## 4H-SiC, H-Cl pair (H_i–Cl_C), 4H polytype, charge -1, spin 1/2, on the hexagonal site of C, about C1 symmetry, nucleus: Cl with 3 Si at 2.15 to 2.47 Å, part of the defect, 2.47 Å from the atom with the most spin
HSE06 hybrid DFT results
remark: the isotropic part lacks core polarization; in a test radical the isotropic part was over 25% off the all-electron value
³⁵Cl A-tensor eigenvalue with the smallest absolute value: 16.2 MHz
³⁵Cl principal hyperfine coupling constant of intermediate magnitude: 16.8 MHz
³⁵Cl principal hyperfine coupling constant of largest magnitude: 24.8 MHz

## alpha-Al2O3 (space group R-3c), Cl on O's site next to interstitial H, charge +1, spin 1/2, about C1 symmetry, nucleus: Cl with 4 Al at 2.14 to 2.26 Å, part of the defect, 3.64 Å from the atom with the most spin
HSE06 hybrid DFT results
remark: this charge is never the stable one; the isotropic part lacks core polarization; in a test radical the isotropic part was over 25% off the all-electron value
³⁵Cl A-tensor eigenvalue with the smallest absolute value: -0.22 MHz
³⁵Cl principal hyperfine coupling constant of intermediate magnitude: -0.48 MHz
³⁵Cl principal hyperfine coupling constant of largest magnitude: -0.51 MHz